First-principles data

interstitial O near the interface of SiO2 on the polar faces of GaN, 0.8 Å into the amorphous SiO2 from interface 1, the Ga face, (0001), of GaN against SiO2, bonded to 2 Ga + 1 Si at charge +1, bonded to 1 Ga + 1 Si at charge -2
functional: HSE06
remark: one site in one model; the defect moves or rebonds away from this site
net spin moment of the cell at charge -2: 0.00 Bohr magnetons
distance from the O atom to its nearest bonded neighbor, Si, in the -2 charge state: 1.619 angstrom
intrinsic atomic orbital (IAO) partial charge of O in charge state -2: -0.87 e

gaseous GeF3I, name: trifluoroiodogermane
functional: G0W0@ωB97X-D3(BJ)//ωB97X-D3(BJ)
binding energy of occupied level 1, counted from the highest, with levels of like energy grouped: 11.4 eV
binding energy of occupied level 2, counted from the highest, with levels of like energy grouped: 13.5 eV
binding energy of occupied level 3, counted from the highest, with levels of like energy grouped: 15.5 eV
binding energy of occupied level 4, counted from the highest, with levels of like energy grouped: 16.0 eV
binding energy of occupied level 5, counted from the highest, with levels of like energy grouped: 16.8 eV
binding energy of occupied level 6, counted from the highest, with levels of like energy grouped: 17.4 eV